Computed values

[SCAN] Nb₅MoN₆ (P-6m2): D(E) averaged from about 0.4 eV below to about 0.4 eV above E_F = 0.170 states/eV per atom
[r²SCAN] NbV₄C₃ (P6₃/mmc), external pressure of 5 GPa: D(E) averaged from about 0.4 eV below to about 0.4 eV above E_F = 0.591 states/eV per atom